First-principles data

Calculations on the reaction Sn-O + H2O → Sn-OH + H-O of one molecule with one Sn-O bond in non-crystalline SnO$_{2}$ (at one 2.05 Å bond picked as typical, with the attacked Sn bonded to 6 O, and the leaving O to 3 Sn at angles of 102° and 130° to the bond, in the product) with r²SCAN+rVV10 (remark: a learned potential made the glass; other bonds change too; the attacked bond doesn't fully break) yield a partial charge of the attacked tin from Bader analysis of 2.59 e, a leaving O Bader charge of -1.31 e, a QTAIM charge of the molecule's O atom of -1.30 e and a net Bader charge on the transferring H of 0.66 e.